{"compound": "m-ZrO2 (space group P21/c) with substitutional Y at 3.12% of cation sites and F at 1.56% of anion sites", "system": "fully relaxed Zr31YO63F supercell, one special quasi-random structure", "method": "r2SCAN+rVV10", "effective number of nearest neighbors of F": 2.9, "mean bond length of fluorine atoms [Å]": 2.203}
{"compound": "tetragonal (P42/nmc) ZrO2 with Gd on 3.12% of the cation sites and F on 1.56% of the anion sites", "system": "stress-free, one quasi-random Zr31GdO63F cell", "method": "r2SCAN+rVV10", "effective number of nearest neighbors of F": 3.4, "mean bond length of fluorine atoms [Å]": 2.283}
{"compound": "polar orthorhombic (Pca21) HfO2 with Y on 3.12% of the cation sites and F on 1.56% of the anion sites", "system": "stress-free, one quasi-random Hf31YO63F cell", "method": "r2SCAN+rVV10", "effective number of nearest neighbors of F": 3.0, "mean bond length of fluorine atoms [Å]": 2.200}
{"compound": "(La, F)-codoped Pbcn HfO2 with 12.5% of the cations replaced by La and 6.25% of the anions by F", "system": "fully relaxed Hf28La4O60F4 supercell, one special quasi-random structure", "method": "r2SCAN+rVV10", "effective number of nearest neighbors of F": 2.9, "mean bond length of fluorine atoms [Å]": 2.273}